Zn incorporated on the Al sublattice adjacent to an interstitial H atom in α-Al2O3 (space group #167) (net spin moment: 1 μB for charge -1, 0 μB for charge -2) was studied in DD-r2SCAN (remark: one charge is never the lowest (negative U); the pair isn't bound at some charges; such barriers missed their lab check, and real ones can be far lower), where its ΔEb for electron capture, q = -1 (classical, from potential energy curves along the configuration coordinate) equals 0.29 eV, its Marcus electron-capture barrier, q = -1 equals 0.26 eV and its Marcus barrier for hole capture in charge state -2 equals 1.89 eV.
Within r2SCAN, an O atom (bonded to 1 In, 1 Ga and 2 Zn; 3.12 Å from the defect) at interstitial H (charge -1; as H on metal; nearest metals In at 2.0 Å, In at 2.0 Å, Zn at 2.6 Å, Zn at 3.0 Å and Ga at 3.2 Å) in amorphous In-Ga-Zn-O (In:Ga:Zn = 5:1:3) (remark: not checked against measurements; a learned potential made the glass; usually not the lowest form at this charge; without the cell's charged background, about 0.2 eV higher per unit of positive charge; with the core hole its sign may differ) is found to have an initial-state O 1s core-level binding energy shift relative to the O average in the defect-free film of 0.88 eV and an initial-state O 1s core-level shift (CLS) from the same atom's binding energy in the pristine structure of 0.05 eV.
As incorporated on the Si sublattice adjacent to Ga incorporated on the Si sublattice in α-quartz SiO2 (space group #154) (charge state -1, total spin 1/2, approximate point group C1) was studied in PBEsol on HSE06 geometries (remark: this charge is never the stable one), where its total arsenic spin population equals 0.36 electrons, its total gallium spin population equals 0.01 electrons, its total oxygen spin population equals 0.62 electrons and its total silicon spin population equals 0.01 electrons.
Within transition-state theory with Eckart tunneling on PW6B95-D3(BJ)//ωB97X-D3(BJ), the gas-phase silylation Ir(acac)3 + SiH4 → Ir(SiH3)(acac)2 + Hacac (Hacac: acetylacetone (enol), acac: acetylacetonate) (remark: not checked against measurements; part of the path wasn't followed, so the barrier may be higher) is found to have a log10 k_HPL at 100 °C (k in cm³/molecule/s) of -25.0, a log10 k_HPL at 200 °C (k in cm³/molecule/s) of -22.4, a log10 k_HPL at 300 °C (k in cm³/molecule/s) of -20.6 and a log10 k_HPL at 400 °C (k in cm³/molecule/s) of -19.4.
Pca2₁ ZrO2 with 6.25% La on cation sites and 3.12% F on anion sites (unstressed, one Zr30La2O62F2 SQS, +P to −P along the lowest unconstrained path located, 32 f.u. switched) was studied in LDA (remark: not checked against measurements; its saddle is one of uniform reversal), where its ΔEsw (switching barrier) equals 30.0 meV per formula unit.
Within PBEsol ΔSCF on HSE06 geometries, an Al atom (bonded to 1 O at 1.76 Å, 2 N at 1.85 to 1.87 Å and 1 F at 1.91 Å; bonded to the added F; 0.8 Å into the Al0.25Ga0.75N from the interface at the Ga face (0001) of Al0.25Ga0.75N) at an N vacancy with added F (charge +2; 1.4 Å into the Al0.25Ga0.75N from the interface at the Ga face (0001) of Al0.25Ga0.75N) in a stack of Al2O3 on Al0.25Ga0.75N(0001) (remark: atoms' shifts narrowly missed their lab check; one small model of the interface; the glass has partly ordered; the frozen core made Al's shifts 12% off in test molecules) is found to have an Al 2p binding energy shift with respect to the same atom without the defect of 1.43 eV, an Al 2p ΔBE, initial-state part (with defect minus without, same atom) of 1.31 eV and a final-state (screening) contribution to the Al 2p binding energy shift relative to the same atom in the defect-free structure of 0.12 eV.
Within r2SCAN, one argon atom introduced into the amorphous WN structure (mean over cells, most stable site half filled in equilibrium with ideal Ar gas) (remark: not checked against measurements; a most stable site has a host atom moved to another place, and a lower one may have been missed; a learned potential made the glass) is found to have a base-10 logarithm of the gas pressure in bar at 25 °C of 71.5, a base-10 logarithm of the gas pressure in bar at 100 °C of 58.5 and a base-10 logarithm of the gas pressure in bar at 400 °C of 35.4.
W on Hf's site next to interstitial H in HfZrO4 (space group Pc) (polar orthorhombic phase, Hf and Zr in alternate (001) planes, charge +1, spin 1, about C1 symmetry) was studied in DD-PBE0 on HSE06 geometries, where its total hydrogen spin population equals 0.02 electrons, its total hafnium spin population equals 0.02 electrons, its total oxygen spin population equals 0.41 electrons, its total tungsten spin population equals 1.50 electrons and its total zirconium spin population equals 0.04 electrons.
O incorporated on the N sublattice adjacent to an interstitial H atom in c-BN (charge +1, spin 1/2, about C3v symmetry, nucleus: B with 4 N at 1.55 to 1.59 Å, 2.68 Å from the atom with the most spin, mean of 6 alike) was studied in DD-PBE0 on HSE06 geometries (remark: this charge is never the stable one), where its isotropic ¹¹B hyperfine coupling constant equals 2.56 MHz, its ¹¹B anisotropic hyperfine constant b (A∥ = a + 2b) equals 1.07 MHz, its CQ(¹¹B) equals -0.28 MHz and its spin-up minus spin-down electron count in the atom's Voronoi cell equals 0.003 electrons.
Within r2SCAN, an O atom (bonded to 3 Ga; 3.24 Å from the defect) at an O vacancy (charge 0; the missing O was bonded to 3 Ga; nearest metals Ga at 1.4 Å, Ga at 1.5 Å, Ga at 2.8 Å, Ga at 3.2 Å and Ga at 3.3 Å) in amorphous Ga2O3 (remark: not checked against measurements; a learned potential made the glass; with the core hole its sign may differ) is found to have an initial-state O 1s core-level binding energy shift relative to the O average in the defect-free film of 0.38 eV and an initial-state O 1s core-level shift (CLS) from the same atom's binding energy in the pristine structure of 0.19 eV.
An O atom (neighbours Ga at 1.82 Å (which has 4 O), Zn at 1.91 Å (4 O), Zn at 1.97 Å (4 O)) in amorphous In-Ga-Zn-O (In:Ga:Zn = 1:3:6) (undefected host, quenched structure no. 6, broadening width 1 eV, energies corrected to reproduce the experimental peak in ZnO) was studied in LAK with a full core hole on r2SCAN geometries (remark: not checked against measurements; a learned potential made the glass), where its oxygen K-edge photoabsorption cross section at peak 1 of 2 equals 1.04 Mb and its X-ray absorption cross-section σ at the 2nd of 2 O K-edge peaks equals 0.40 Mb.
interstitial Ge in amorphous SiOCN containing 11% H (0 charge state, average over supercells) was studied in r2SCAN (remark: not checked against measurements; the glass is a bond-switching model; a lower path may be missing), where its diffusion barrier for 10 Å of travel starting at the global-minimum site equals 2.74 eV.
Within HSE06, Hf incorporated on the Al sublattice adjacent to Sc incorporated on the Al sublattice in wurtzite AlN (charge -1, spin 1, about Cs symmetry, nucleus: Sc with 4 N at 2.09 to 2.15 Å, part of the defect, 2.79 Å from the atom with the most spin) (remark: transition-metal guests' couplings missed their lab check; the orbital term is left out, and may be large) is found to have a ⁴⁵Sc hyperfine tensor eigenvalue closest to zero of -5.23 MHz, a middle-magnitude principal ⁴⁵Sc HFCC of 6.82 MHz, a principal ⁴⁵Sc hyperfine coupling constant (largest in magnitude) of 26.1 MHz and a ⁴⁵Sc contact hyperfine coupling due to core spin polarization of -34.9 MHz.
Al adatom at a close-packed Ag(100) step was studied in transition-state theory on PBEsol with r2SCAN+rVV10's prefactor (remark: the same calculation in r2SCAN+rVV10 missed its lab check on barriers), where its jump rate per path parallel to the step at its foot, 25 °C equals 150000 s⁻¹, its jump rate per path parallel to the step at its foot, 100 °C equals 5.1e+06 s⁻¹, its jump rate per path parallel to the step at its foot, 250 °C equals 2.7e+08 s⁻¹ and its jump rate per path parallel to the step at its foot, 400 °C equals 2.5e+09 s⁻¹.
Within RPBE//r2SCAN+rVV10, the reaction AsHC(CH3)3* → AsH2* + CH2C(CH3)2(g) (β-hydride elimination; the group's β H atom goes to the As atom that bore the alkyl) at the two atoms of one dimer (Si-AsHC(CH3)3 and Si-H) on otherwise H-terminated Si(001)-(2×1) (2.36 nm² slab cell) (remark: not checked against measurements) is found to have a reaction energy to the separated products of 0.20 eV, a reaction energy with products still adsorbed of 0.31 eV and a product desorption energy of -0.11 eV.
I-adsorbed Ir(100) (θ = 3.4 I/nm², initially adsorbate-free surface) (lateral cell area of 1.18 nm²) was studied in r2SCAN+rVV10, where its avg. Bader partial charge, added I on 4 Ir equals 0.04 e and its mean I-Ir bond length for added I bonded to 4 Ir equals 2.730 Å.